Computed values

* MgAgGaSe2S (P1): DFT (PBEsol) electron effective mass 0.12 m_e
* KLaO2 (P63/mmc): DFT-LDA (remark: doubtful) electron effective mass 0.51 m_e
* GaAl2BAs4 (Amm2): DFT-LDA lowest optical phonon at the zone centre (negative if imaginary) 52.96 cm⁻¹
* Sc2HfZn (P4/mmm): HSE06 hybrid DFT (remark: without LO-TO splitting) highest zone-center phonon 193 cm-1
* Rb2PdF3Cl (Amm2): PET-MAD-S 1.6 (machine-learned potential) shear modulus (Hill average) 10.14 GPa, Young's modulus (Hill average) 26.23 GPa, Poisson's ratio (Hill average) 0.293, longitudinal speed of sound in a polycrystal 2.963 km/s, transverse speed of sound in a polycrystal 1.602 km/s, elastic Debye temperature 189.4 K
* ZrSe2Br2 (C2/m): HSE06+D3 shortest distance from Zr to its first shell of neighbours 2.715 Å, longest distance from Zr to its first shell of neighbours 2.813 Å
* CsKCu2Cd2S4 (Cmm2): DFT-LDA formation energy -0.80 eV/atom
* BaMgGe (Pnma): r2SCAN meta-GGA (remark: doubtful: the gap is so narrow that the bands may be inverted) electron effective mass 0.88 m_e
* Y2PtP (Amm2): PET-OMat-S (machine-learned potential) (remark: without LO-TO splitting) highest zone-center phonon 229 cm-1
* Mg2HgSTe2 (Imm2): DFT (PBEsol) formation energy -0.67 eV/atom
* ZrVW (P4/nmm): MACE-MPA-0 (machine-learned potential) volume 17.4 Å³/atom
* MgLi2SnTe4 (I-4), at 3 GPa: DFT (PBEsol) theoretical smallest direct gap 1.386 eV
* lithium zinc antimonide (LiZnSb) (F-43m): r2SCAN meta-GGA theoretical band gap 1.22 eV
* MgZn7S6Se2 (P3m1): PET-OMAD-S (machine-learned potential) elastic constant C44 23.66 GPa, Poisson's ratio (Hill average) 0.317, longitudinal speed of sound in a polycrystal 5.058 km/s, transverse speed of sound in a polycrystal 2.616 km/s, elastic Debye temperature 319.1 K
* ScNbMoGa (Cmm2): MS-PBEl density of states within about 0.4 eV of the Fermi level 0.682 states/eV per atom
* MnRe2FeB4 (Pm): PET-OMat-S (machine-learned potential) shear modulus (Hill average) 122.7 GPa, Young's modulus (Hill average) 320.7 GPa, highest zone-centre vibration of the computed cell 760.7 cm⁻¹, energy of mixing from Mn3FeB4 and Re3FeB4 in the Pm structure -19.32 meV/atom, Poisson's ratio (Hill average) 0.307, longitudinal speed of sound in a polycrystal 6.106 km/s
* palladium (Pd) (Fm-3m), +1.2% uniaxial strain along [110]: HSE06 hybrid DFT density of states within about 0.2 eV of the Fermi level 1.505 states/eV per atom, mean Fermi velocity 3.736 10⁵ m/s
* ordered Al0.5Ga0.5Co (Fm-3m): DFT (PBEsol) lowest optical phonon at the zone centre (negative if imaginary) 229.0 cm⁻¹
* zincblende cobalt mononitride: HSE06 hybrid DFT density of states within about 0.2 eV of the Fermi level 0.592 states/eV per atom, mean Fermi velocity 5.862 10⁵ m/s
* CdHg2ZnTe4 (Pmm2): r2SCAN meta-GGA formation energy -0.37 eV/atom
* YScAl2N4 (C2/m), +4.5% biaxial strain in the (001) plane, other dimensions held: HSE06 hybrid DFT theoretical smallest direct gap 2.740 eV
* CdSbAs (R3m): r2SCAN meta-GGA volume 25.2 Å³/atom
* ZnPbAs2 (I-42d), at 2 GPa: DFT (PBEsol) density of states within about 0.2 eV of the Fermi level 0.061 states/eV per atom
* Sr2BeSb2 (Cmc21): DFT-LDA density of states within about 0.2 eV of the Fermi level 0.092 states/eV per atom